Computed values

Si2H6 adsorbed on amorphous Al2O3 with 7.2 F per nm² (coverage 0.90 per nm², intact) was studied in r²SCAN+rVV10 (remark: one small patch, and a learned potential made the glass; the surface is metastable, as it has a lower form), where its shortest bond from adsorbate H to surface Al equals 1.96 Å, its largest change in Si-H bond length on adsorption equals 0.026 Å and its largest change in Si-Si bond length on adsorption equals 0.006 Å.
surface-bound AlH(CH3)2I on aluminum-terminated θ-CuAl2(001) was studied in rev-vdW-DF2, where its shortest bond from adsorbate H to surface Al equals 1.72 Å, its shortest bond from adsorbate I to surface Al equals 2.82 Å, its Al-C bond length within the adsorbate equals 1.96 Å, its Al-H bond length within the adsorbate equals 1.71 Å and its Al-I bond length within the adsorbate equals 2.71 Å.
AlH(CH3)2I adsorbed on the Al-terminated Al3Ta(110) surface was studied in rev-vdW-DF2, where its shortest bond from adsorbate H to surface Al equals 1.73 Å, its shortest bond from adsorbate I to surface Al equals 2.84 Å, its Al-C bond length within the adsorbate equals 1.96 Å, its Al-H bond length within the adsorbate equals 1.71 Å and its Al-I bond length within the adsorbate equals 2.70 Å.